Calculated properties

r2SCAN on r2SCAN+rVV10 geometries gives an O atom (in C9H21O3Ti; bonded to C and Ti, and to Ti of the surface; one of 3 alike) of the adsorbed product of the step Ti(OiPr)4 → Ti(OiPr)3* + OiPr* on bare TiN(100) (coverage 0.86 per nm²) (remark: not fully relaxed in its magnetic state; the product may have lower forms; the hole is probably overscreened in this small cell) a Bader charge of O with the core hole (hole charge included) of -0.76 e and a Bader electrons gained by the adsorbate upon core-hole creation (overestimates the charge transfer) of 0.66.
DD-PBE0 on HSE06 geometries gives Mg on Zr's site next to Si on Zr's site in monoclinic ZrO2 (space group P21/c) (charge -1, spin 1/2, about C1 symmetry, nucleus: O with 2 Zr at 2.09 to 2.15 Å, with the most spin) (remark: this charge is never the stable one) an isotropic hyperfine interaction with the oxygen-17 nucleus of -43.5 MHz, a uniaxial hyperfine constant b of the oxygen-17 nucleus (A∥ = a + 2b) of -125 MHz, a ¹⁷O C_Q of -14.2 MHz and a spin-up minus spin-down electron count in the atom's Voronoi cell of 0.840 electrons.